Computed values

Compound  Case  Theory  Remark  Molecular adsorption energy (negative if bound) [eV]
methylated a-SiO$_2$ (SiOCH model) with 2.8 Si-CH$_3$ and 1.4 OH per nm²  butylsilane adsorbed, 1.45 nm² of surface per supercell  rev-vdW-DF2//r²SCAN+rVV10  not checked against measurements; one patch of a glass that a learned potential made; the slab may have a lower form  -0.56
amorphous Si$_3$N$_4$ surface with 4.3 NH$_2$ nm⁻² and 4.3 NH nm⁻²  HfCl4 adsorbed, 1.16 nm² of surface per supercell  HSE06-D3(BJ)//r²SCAN+rVV10  not checked against measurements; one patch of a glass that a learned potential made; the slab has a lower form  -2.35